Simulation summary

Within HSE06 on r2SCAN geometries, an O atom (bonded to 1 In, 1 Ga and 1 Zn; 3.43 Å from the defect) at an O vacancy (charge 0; the missing O was bonded to 3 In; nearest metals In at 1.7 Å, In at 1.8 Å, In at 2.1 Å, Zn at 3.1 Å and In at 3.2 Å) in amorphous form of InGaZnO₄ (remark: such values missed their lab check; a learned potential made the glass) is found to have a quadrupole coupling C_Q of ¹⁷O of 4.99 MHz.